Calculated properties

| Compound | Method | Remark | Migration barrier of the Cu_Ir–V_Ir complex in the [001] direction [eV] | Migration barrier of the Cu_Ir–V_Ir complex in the [1-20] direction [eV] | Em of the Cu interstitial/interstitialcy along [001] [eV] | Em of the Cu interstitial/interstitialcy along [1-20] [eV] |
|---|---|---|---|---|---|---|
| Cu diffusion along the Σ5 (210)[001] symmetric tilt grain boundary in fcc Ir | RPBE | the same calculation in r2SCAN missed its lab check | 1.33 | 1.64 | 1.51 | 2.09 |